Bi at the Σ17 (530)[001] STGB in bcc Mo, one solute atom per 0.87 nm² by GGA-PBEsol (remark: only its sign in r2SCAN was checked against measurements) => Rice-Wang strengthening energy per solute atom (positive = strengthening, negative = embrittling), solute in its most stable site on either fracture surface -3.22 eV